First-principles data

r²SCAN run on amorphous Ga-Zn-O with Ga:Zn = 5:1, Ga atom (neighbours O at 1.81, 1.82, 1.82 and 1.93 Å; nearest metal Ga at 2.87 Å; 3.09 Å from the defect) at an O vacancy with one H 2.2 Å away (charge 0; as H on metal; the missing O was bonded to 2 Ga and 1 Zn; the metals nearest to the vacant site are Ga at 1.8 Å, Ga at 2.0 Å, Zn at 2.4 Å, Ga at 3.1 Å and Ga at 3.1 Å) (remark: not checked against measurements; a learned potential made the glass; this method's Ga and In couplings were 30 to 70% too small in two measured radicals; the isotropic part lacks core polarization; this form is never the stable one in HSE06) finished: isotropic ⁶⁹Ga hyperfine coupling = -33.8 MHz, principal ⁶⁹Ga hyperfine value (smallest in size) = -33.0 MHz, principal ⁶⁹Ga hyperfine value (middle in size) = -33.6 MHz, principal ⁶⁹Ga hyperfine value (largest in size) = -35.0 MHz